{"formula": "Ni5Sn", "sg": "Cmmm", "xc": "DFT (LDA)", "total magnetic moment per atom [μ_B/atom]": 0.0}
{"formula": "ordered Sn₀.₅Ge₀.₄Si₀.₁", "sg": "R3m", "xc": "DFT-r2SCAN", "formation enthalpy [eV atom⁻¹]": 0.1}